DFT results

According to PBEsol, a (11-20)-oriented NbSiC2 surface in R3m, No. 160 (thickness t = 8.0 Å) has a work function Φ of 4.04 eV.

According to PET-OMat-S (machine-learned potential), a P dopant on a N site (P_N) (next to 6 Hf) in ZrHfCN in R3m, No. 160 (1 out of 8) has a substitution energy of 2.85 eV.

According to PBE, a (10-10)-oriented ordered Sn0.5Ge0.5 surface in P63/mmc, No. 194 (thickness t = 17.8 Å) (remark: doubtful) has a surface energy γ of 0.35 J/m2.

At the PBEsol level, a neutral C interstitial in Ge in Ia-3 (32-atom cell, from the pure elements) shows an energy of formation of 2.89 eV.

At the BLYP level, a (110)-oriented zinc-blende GaN surface in F-43m, No. 216 (thickness t = 9.7 Å) shows a valence band maximum below the vacuum level of 5.60 eV. In the lab, GaN (P63mc) shows an ionisation energy of 7.5 eV (p-type; sum of electron affinity and band gap).

At the r2SCAN level, a (001)-oriented ε-FeSi surface in P213, No. 198 (thickness t = 11.1 Å) (remark: doubtful) shows a surface energy γ of 2.72 J/m2.

According to revTPSS, a (110)-oriented rock-salt PbSe surface in Fm-3m, No. 225 (thickness t = 11.0 Å) has an electron affinity χ of 4.30 eV. Measurements on PbSe (Fm-3m) find an electron affinity of 4.2 eV.

According to r2SCAN+rVV10+SOC, a Lu dopant on a La site (Lu_La) in LaRbS2 in R-3m, No. 166 (1 out of 7) has a substitution energy of 0.46 eV.

According to optB88-vdW, a (110)-oriented LaB5C surface in P4mm, No. 99 (thickness t = 14.7 Å) has a calculated band gap of 0.00 eV.

According to LDA, GaFe in Pm-3m, No. 221 has a net spin moment of 0.35 μB/atom.

According to r2SCAN, a (010)-oriented ordered Hf0.5Zr0.5O2 surface in Pmmn, No. 59 (thickness t = 5.4 Å) has an electron affinity χ of 1.94 eV.

According to HSEsol, a (110)-oriented B1 NaI surface (thickness t = 11.3 Å) has an electron affinity χ of 2.14 eV. As measured, NaI (Fm-3m) has an electron affinity of 1.5 eV.